Calculated properties

Q: What does r2SCAN+rVV10 give for hexagonal Ti (10-11) covered by rutile IrO2 (101)?
A: The separation work is 7.44 J/m², the shortest interfacial contact distance is 1.84 angstrom and the contact potential difference V_CPD is 1.36 eV.

Q: What does r2SCAN+rVV10 give for Re (0001) in contact with rhombohedral perovskite-structured LaAlO3 (10−10) (remark: this method failed a lab check: a work of adhesion's change between two substrates)?
A: The ideal work of separation (W_sep) is 1.18 J/m², the metal–substrate work of adhesion W_a (not exceeding 2σ_metal) is 1.18 J/m² and the wetting angle is 129 degrees.

Q: What does r2SCAN+rVV10 give for cubic TaC (100) covered by cubic MgPd (100)?
A: The separation work is 3.32 J/m², the shortest interfacial contact distance is 2.08 angstrom and the contact potential difference V_CPD is 0.93 eV.

Q: What does r2SCAN+rVV10 give for Fd-3m ScNi2(111) on P63/mmc Tb(0001)?
A: The separation work is 3.73 J/m², the shortest interfacial contact distance is 2.48 angstrom and the contact potential difference V_CPD is 1.44 eV.